First-principles data

According to r2SCAN, tetragonal CeCo2P2 (I4/mmm, no. 139) has a theoretical VBM–CBM gap of 0.0 eV. According to r2SCAN, the (111) surface plane of orthorhombic Pr2PdSn6 (Cmmm, no. 65) has a γ_surf of 0.9 J/m^2. At the r2SCANh level, triclinic LiZn5V5O17(SO4) (P1, no. 1) (spin polarisation off) shows an atomic volume of 12 Å³ per atom. At the RPBE level, the (100) surface plane of tetragonal Cs3HgCl5 (I4/mcm, no. 140) (remark: relaxed again to an a axis 10% longer than its try's) shows a DFT-RPBE OH adsorption energy of 2.11 eV.